crystal & space group & theory & result \\
\hline
Zr2Ti2PdPt3Si4 & Fmm2 & hybrid DFT (HSE06) & mean distance from Pd to its 8 nearest neighbours 2.581 Å \\
Pd3Sn4 & C2/m & DFT (r2SCAN) & mean distance from Pd to its 8 nearest neighbours 2.796 Å \\
Sc6NiPd2Zn3 & #65 & DFT (r2SCAN) & mean distance from Pd to its 8 nearest neighbours 2.830 Å \\
Y6NiPdAg4 & #12 & DFT (r2SCAN) & mean distance from Pd to its 8 nearest neighbours 3.092 Å; mean distance from Ni to its 8 nearest neighbours 3.036 Å \\
Bi8PdRh3 & #12 & DFT (r2SCAN) & mean distance from Pd to its 8 nearest neighbours 2.931 Å; mean distance from Rh to its 8 nearest neighbours 2.901 Å \\